Calculated properties

compound	system	theory	remark	standard deviation of the formation energy across sites adjacent to voids in charge state 0 [eV]
interstitial N2 in amorphous InGaZnO_x (In:Ga:Zn = 1:1:4)	Fermi level at the CBM, referenced to gas-phase N2	DD-PBE0	a learned potential made the glass; not checked against measurements; without dispersion	0.30